First-principles data

| Compound | Space group | Method | Hole effective mass (harmonic mean over directions) [m_e] |
|---|---|---|---|
| Cd$_{2}$Si$_{2}$AsP$_{3}$ | C2, No. 5 | r²SCAN+D4 | 0.260 |